DFT results

Within r2SCAN+rVV10 with independent particles and HSE06's gap, at long wavelengths, Li$_{11}$Si$_6$As$_5$Te$_{22}$ [C2] (gap: HSE06, wavelength: 589, thickness: 30) is found to have a zero-frequency IPA refractive index n(0) of 3.60 and a Δn(ω→0) in the IPA of 0.259.
Sr2H2ICl [P4mm] (gap: HSE06, wavelength: 1064, thickness: 500) was studied in r2SCAN with independent particles and HSE06's gap, at long wavelengths, where its zero-frequency IPA refractive index n(0) equals 1.90 and its Δn(ω→0) in the IPA equals 0.001.
Na$_6$Te$_5$ [R$\bar{3}$m] (gap: HSE06, wavelength: 589, thickness: 500) was studied in r2SCAN with independent particles and HSE06's gap, at long wavelengths, where its zero-frequency IPA refractive index n(0) equals 2.97 and its Δn(ω→0) in the IPA equals 2.262.
Al$_2$BaSe$_4$ [Cccm] (gap: G0W0, wavelength: 230, thickness: 500) was studied in r2SCAN with independent particles and G0W0's gap, at long wavelengths, where its zero-frequency IPA refractive index n(0) equals 2.11 and its Δn(ω→0) in the IPA equals 0.063.
Within r2SCAN with independent particles and HSE06's gap, at long wavelengths, Li$_2$Ge$_3$ON$_4$ [Cm] (gap: HSE06, wavelength: 589, thickness: 500) is found to have a zero-frequency IPA refractive index n(0) of 2.07 and a Δn(ω→0) in the IPA of 0.030.
Measurements on LuPO4 (I41/amd) find a refractive index of 1.675 (at 589 nm, in the basal plane). Within r2SCAN with independent particles and HSE06's gap, at long wavelengths, xenotime-type lutetium orthophosphate (gap: HSE06, wavelength: 589, thickness: 500) is found to have a zero-frequency IPA refractive index n(0) of 1.76 and a Δn(ω→0) in the IPA of 0.066.
Within r2SCAN with independent particles and HSE06's gap, at long wavelengths, KHg2InO4 [C2/m] (gap: HSE06, wavelength: 589, thickness: 500) is found to have a zero-frequency IPA refractive index n(0) of 2.00 and a Δn(ω→0) in the IPA of 0.360.
LuCsO$_2$ [I$\bar{4}$2d] (gap: HSE06, wavelength: 589, thickness: 500) was studied in r2SCAN with independent particles and HSE06's gap, at long wavelengths, where its zero-frequency IPA refractive index n(0) equals 1.78 and its Δn(ω→0) in the IPA equals 0.018.
Within r2SCAN with independent particles and HSE06's gap, at long wavelengths, NaZn3GaO5 [P1] (gap: HSE06, wavelength: 589, thickness: 500) is found to have a zero-frequency IPA refractive index n(0) of 1.84 and a Δn(ω→0) in the IPA of 0.004.
AgNbMoO6 [P-421m] (gap: HSE06, wavelength: 589, thickness: 500) was studied in r2SCAN with independent particles and HSE06's gap, at long wavelengths, where its zero-frequency IPA refractive index n(0) equals 2.39 and its Δn(ω→0) in the IPA equals 0.065.
HfZnN$_2$ [P3m1] (gap: HSE06, wavelength: 589, thickness: 500) was studied in r2SCAN with independent particles and HSE06's gap, at long wavelengths, where its zero-frequency IPA refractive index n(0) equals 2.61 and its Δn(ω→0) in the IPA equals 0.159.
CaTeF$_6$ [P1] (gap: HSE06, wavelength: 589, thickness: 500) was studied in r2SCAN+rVV10 with independent particles and HSE06's gap, at long wavelengths, where its zero-frequency IPA refractive index n(0) equals 1.59 and its Δn(ω→0) in the IPA equals 0.090.
Within r2SCAN with independent particles and HSE06's gap, at long wavelengths, CdBiO$_3$ [R3] (gap: HSE06, wavelength: 589, thickness: 500) is found to have a zero-frequency IPA refractive index n(0) of 2.57 and a Δn(ω→0) in the IPA of 0.040.
Within r2SCAN+rVV10 with independent particles and HSE06's gap, at long wavelengths, Rb$_2$H$_2$O [Cm] (gap: HSE06, wavelength: 589, thickness: 500) is found to have a zero-frequency IPA refractive index n(0) of 1.62 and a Δn(ω→0) in the IPA of 0.036.
Ca(SCN)$_2$ (calcium thiocyanate) [P$\bar{4}$2$_1$m] (gap: HSE06, wavelength: 546, thickness: 500) was studied in r2SCAN with independent particles and HSE06's gap, at long wavelengths, where its zero-frequency IPA refractive index n(0) equals 1.97 and its Δn(ω→0) in the IPA equals 0.731.
Within r2SCAN+rVV10 with independent particles and HSE06's gap, at long wavelengths, Rb3TaO4 [Pnma] (gap: HSE06, wavelength: 420, thickness: 500) is found to have a zero-frequency IPA refractive index n(0) of 1.67 and a Δn(ω→0) in the IPA of 0.002.